Calculated properties

When potassium selenate tellurate in #15 is calculated with r²SCAN, the field gradient Vzz (K) is 0.95 ×10²¹ V/m², the field gradient's asymmetry (K) is 0.36, the quadrupole coupling size (K) is 1.39 MHz, the highest NQR line (K) is 0.709 MHz, the field gradient Vzz (Te) is -1.86 ×10²¹ V/m² and the field gradient's asymmetry (Te) is 0.94.